Calculated properties

Q: What does MACE-MPA-0 (machine-learned potential) give for MnOsTaV [I4/mmm]?
A: The transverse acoustic velocity vT in polycrystalline form is 2.356 km/s and the Debye temperature from elastic constants is 326.7 K.

Task: estimate the PET-OMat-S (machine-learned potential) result for Ir3Y2Zr [P63/mmc] (remark: without LO-TO splitting).
Answer: highest phonon wavenumber at q = 0 (without LO–TO splitting) 233 cm⁻¹

Q: What does HSE06+D3(BJ) give for a substitutional N impurity at the S site (next to 1 Mo and 2 Nb) in Mo2NbReS8 [Pmm2] (1 in 16)?
A: The D(E) averaged from about 0.4 eV below to about 0.4 eV above EF is 0.172 states/eV per atom.

Q: What does DFT (r2SCAN) give for C2HfN2TaZr2 [C2/m]?
A: The length of lattice vector a is 10.73 Å, the b-axis length is 3.234 Å, the unit cell dimension c is 11.21 Å, the crystal density is 10.29 g/cm3, the mean nearest-neighbour (NN) spacing is 2.257 Å and the β (conventional cell) is 100.0 °.

Q: What does DFT-PBEsol give for AsNSr2Zn (010) [P21/m] (6.0 Å film)?
A: The ionization potential (IP) is 3.62 eV.

Q: What does hybrid DFT (HSE06) give for BeS3SeZn3 [R3m]?
A: The incompressibility is 76 GPa.

Task: estimate the HISS+SOC result for AuSiY (11-20) [P63mc] (8.5 Å film) (remark: doubtful: it includes the strain energy of another functional's geometry).
Answer: surface energy γ 1.55 J/m²

Task: estimate the DFT (r2SCAN) result for IK4Sb2Se7Y2 [Cm] (far pair) (remark: doubtful).
Answer: pair interaction energy E_int (negative values indicate attraction) -0.691 eV

Q: What does hybrid DFT (HSE06) give for Fr3FeF6 [Fm-3m]?
A: The E_form is -2.78 eV per atom.

Q: What does DFT (r2SCAN) give for Lu4SeS3 [Pm-3m]?
A: The incompressibility is 106 GPa.

Q: What does BEEF-vdW give for C3La2Mo2 [C2/m] (remark: doubtful: it includes the strain energy of another functional's geometry)?
A: The E_form is -0.24 eV per atom.

Task: estimate the rev-vdW-DF2 result for a substitutional Bi impurity at the Cd site in CdHg2S5Zn2 [R3m] (1 in 4) (remark: doubtful: it includes the strain energy of another functional's geometry).
Answer: substitution energy E_sub 1.95 eV

Q: What does hybrid DFT (HSE06) give for AgIn3 (11-20) [P-6m2] (9.7 Å film) (remark: doubtful)?
A: The D(E) averaged from about 0.2 eV below to about 0.2 eV above EF is 0.270 states/eV per atom.

Q: What does hybrid DFT (HSE06) give for MgBe3Po4 [P-43m]?
A: The Hill-averaged shear modulus GH is 23.96 GPa, the Hill-averaged Young's modulus is 61.17 GPa, the enthalpy of mixing ΔH_mix from the F-43m end members BePo and MgPo is 62.43 meV/atom, the VRH Poisson's ratio is 0.277, the longitudinal wave velocity of the polycrystalline aggregate is 3.419 km/s and the transverse acoustic velocity vT in polycrystalline form is 1.900 km/s.

Q: What does hybrid DFT (HSE06) give for Cu2S3SeSiZn (010) [Cm] (11.1 Å film)?
A: The E_vac − E_CBM is 3.63 eV.

Q: What does hybrid DFT (HSE06) give for BNTi2 (001) [Cmcm] (6.0 Å film) (remark: doubtful: it includes the strain energy of another functional's geometry)?
A: The surface energy γ is 3.04 J/m².

Task: estimate the DFT-PBEsol result for Au2GaLa2 (100) [P4/mbm] (3.9 Å film).
Answer: D(E) averaged from about 0.2 eV below to about 0.2 eV above EF 1.149 states/eV per atom

Task: estimate the hybrid DFT (HSE06) result for a thin (110)-oriented layer of Ba2InZn (about 14 Å thick, with Sr for the outermost Ba).
Answer: D(E) averaged from about 0.2 eV below to about 0.2 eV above EF 0.723 states/eV per atom

Task: estimate the DFT-PBEsol result for ordered Zn0.25Hg0.75Te [Pmn21].
Answer: average volume per atom 32.8 Å^3/atom

Q: What does DFT (LDA) give for a substitutional Pb impurity at the Al site (site 2 of 2) in AlKS2 [C2] (1 in 8)?
A: The net magnetic moment of the simulation cell (spin only) is 0.998 Bohr magnetons and the maximum site-projected spin moment is 0.179 Bohr magnetons.

Task: estimate the DFT-PBEsol result for IrPtSi (110) [F-43m] (8.0 Å film).
Answer: surface energy γ 2.33 J/m²

Task: estimate the RPA@r2SCAN result for Na4S3SeSr2 [Cm] (remark: doubtful: it includes the strain energy of another functional's geometry).
Answer: enthalpy of mixing ΔH_mix from the P-3m1 end members SrNa2S2 and SrNa2Se2 0.875 meV/atom

Q: What does DFT (r2SCAN) give for Ga2SSe2 [Cm]?
A: The Hill-averaged shear modulus GH is 23.18 GPa, the Hill-averaged Young's modulus is 56.76 GPa, the VRH Poisson's ratio is 0.224, the longitudinal wave velocity of the polycrystalline aggregate is 3.803 km/s, the transverse acoustic velocity vT in polycrystalline form is 2.268 km/s and the Debye temperature from elastic constants is 258.1 K.

Task: estimate the DFT (LDA) result for Bi substituting for Te (site 3 of 3) in a sheet of Sb4STe5 (1 in 10).
Answer: WF 5.03 eV